DFT results

When Ti3NbC2N2 (space group R3m) is calculated with r2SCAN+D3(BJ)-ATM+SOC, the mean density of states in a window of roughly ±0.4 eV centred on EF is 0.362 states/eV per atom.
We ran AM05 on the Tl_{Ga} defect in tetragonal GaAu4La2Ge3 (space group P-4m2) (1 in 4) and found that its mean density of states in a window of roughly ±0.4 eV centred on EF is 0.377 states/eV per atom.
When the neutral Pd_{Cu} defect in orthorhombic CuPd3Y4 (space group Pmm2) (32-atom cell) is calculated with r2SCAN, the mean density of states in a window of roughly ±0.4 eV centred on EF is 0.637 states/eV per atom.
We ran r2SCAN+D4 on tetragonal CuAgPS4 (space group I-4) and found that its mean density of states in a window of roughly ±0.4 eV centred on EF is 0.554 states/eV per atom.